{"compound": "amorphous In-Ga oxide (In:Ga = 2:1)", "system": "O atom (of those within 4 Å) whose 1s level changes most at an O vacancy (charge +2)", "method": "LAK on r²SCAN geometries", "remark": "such values missed their lab check; a learned potential made the glass; some sites aren't minima in HSE06; some sites include a lasting rearrangement of the glass", "average absolute ¹⁷O quadrupole coupling constant C_Q for 35 sites [MHz]": 3.94, "lowest absolute value of C_Q(¹⁷O) across 35 sites [MHz]": 1.65, "greatest magnitude of C_Q = e²qQ/h for ¹⁷O among 35 sites [MHz]": 5.90, "variability (1 SD) in the magnitude of the ¹⁷O QCC (C_Q) across 35 sites [MHz]": 1.25, "average absolute ¹⁷O quadrupole coupling constant C_Q for the 11 sites where O is bonded to 2 In and 1 Ga [MHz]": 4.51, "average absolute ¹⁷O quadrupole coupling constant C_Q for the 7 sites where O is bonded to 2 In and 2 Ga [MHz]": 2.70}
{"compound": "indium zinc oxide (amorphous, 5 In per 1 Zn)", "system": "O atom (of those within 4 Å) whose 1s level changes most at an O vacancy (charge 0)", "method": "HSE06 on r²SCAN geometries", "remark": "such values missed their lab check; a learned potential made the glass; most sites may ionize in a larger cell; some sites aren't minima in HSE06; some sites include a lasting rearrangement of the glass", "average absolute ¹⁷O quadrupole coupling constant C_Q for 21 sites [MHz]": 3.14, "lowest absolute value of C_Q(¹⁷O) across 21 sites [MHz]": 0.60, "greatest magnitude of C_Q = e²qQ/h for ¹⁷O among 21 sites [MHz]": 5.80, "variability (1 SD) in the magnitude of the ¹⁷O QCC (C_Q) across 21 sites [MHz]": 1.61, "average absolute ¹⁷O quadrupole coupling constant C_Q for the 3 sites where O is bonded to 2 In and 2 Zn [MHz]": 3.06, "¹⁷O NQCC magnitude abs(C_Q), averaged over the 4 sites where it is bonded to 3 In [MHz]": 4.80}
{"compound": "amorphous In-Zn oxide (In:Zn = 1:3)", "system": "hydroxyl's O at interstitial H (charge -1; with two electrons trapped on metals)", "method": "LAK on r²SCAN geometries", "remark": "such values missed their lab check; a learned potential made the glass; most sites may ionize in a larger cell; most sites include a lasting rearrangement of the glass; most sites are probably less stable than at charge +1", "¹⁷O NQCC magnitude abs(C_Q), averaged over the 7 sites where it is bonded to 3 Zn [MHz]": 5.43}
{"compound": "amorphous In-Ga-Zn oxide (In:Ga:Zn = 1:3:2)", "system": "O atom (of those within 4 Å) whose 1s level changes most at interstitial H (charge -1)", "method": "LAK on r²SCAN geometries", "remark": "such values missed their lab check; a learned potential made the glass; some sites aren't minima in HSE06; some sites include a lasting rearrangement of the glass; most sites probably have a lower form", "average absolute ¹⁷O quadrupole coupling constant C_Q for 31 sites [MHz]": 3.68, "lowest absolute value of C_Q(¹⁷O) across 31 sites [MHz]": 1.36, "greatest magnitude of C_Q = e²qQ/h for ¹⁷O among 31 sites [MHz]": 6.11, "variability (1 SD) in the magnitude of the ¹⁷O QCC (C_Q) across 31 sites [MHz]": 1.27, "average absolute ¹⁷O quadrupole coupling constant C_Q for the 8 sites where O is bonded to 2 Ga and 1 Zn [MHz]": 4.98, "average absolute ¹⁷O quadrupole coupling constant C_Q for the 3 sites where O is bonded to 2 Ga and 2 Zn [MHz]": 2.74}